DFT results

a-HfO2 slab with 6.7 surface OH per nm², reaction [C2H3O2]* + HfCp(OMe)3 → OMe* + [C2H3O2]Hf(C5H5)(OMe)2* (HfCp(OMe)3 = (cyclopentadienyl)trimethoxohafnium) at a full inhibitor layer of acetic acid (bound by AcOH + OH* → C2H3O2* + H2O; 6.7 per nm²), less one molecule per cell,, simulation cell cross-section 1.19 nm² by ωB97M-V//r2SCAN+rVV10 (remark: not checked against measurements; one patch of a glass that a learned potential made) -> final-state energy with products adsorbed, relative to reactants at infinite separation -1.73 eV